Q: What does r²SCAN give for Mg on Ga's site next to O on As's site in zinc-blende GaAs (F-43m) (charge -2)?
A: The mean QTAIM charge q(Ga) of 2 atoms 2.5 Å from the centre of the defect is 0.93 e, the net atomic charge from Bader analysis for one Ga atom 2.8 Å from the center of the defect is 0.19 e, the net atomic charge from Bader analysis for one As atom 3.0 Å from the center of the defect is -0.80 e, the mean QTAIM charge q(As) of 2 atoms 3.5 Å from the centre of the defect is -0.86 e, the mean QTAIM charge q(As) of 2 atoms 3.8 Å from the centre of the defect is -0.67 e and the mean QTAIM charge q(As) of 2 atoms 3.9 Å from the centre of the defect is -0.69 e.

Q: What does r²SCAN give for a Cd–Sn defect pair (Cd_Ga–Sn_Ga) in α-gallium mononitride (net charge 0 e)?
A: The net atomic charge from Bader analysis for one Ga atom 4.0 Å from the center of the defect is 1.62 e, the mean QTAIM charge q(Ga) of 2 atoms 4.2 Å from the centre of the defect is 1.62 e, the mean QTAIM charge q(Ga) of 2 atoms 4.6 Å from the centre of the defect is 1.62 e and the net atomic charge from Bader analysis for one N atom 4.6 Å from the center of the defect is -1.62 e.